First-principles data

At the BEEF-vdW level, monoclinic MoO2 (#14) shows a μ_spin(Mo) of 0.00 μ_B.
According to PBE+D3, GaMo4S8 (F-43m) has a μ_spin(Mo) of 0.15 μ_B.
According to PBE, Mo2S3 (#11) has a μ_spin(Mo) of 0.00 μ_B.